DFT results

r²SCAN+rVV10 run on MgZnO2 (magnesium zinc oxide) (space group Pmc2_1, No. 26) finished: mass density = 4.31 g/cm^3, E_hull (compound itself excluded from the hull) = 63 meV/atom, cohesive energy = 4.57 eV atom⁻¹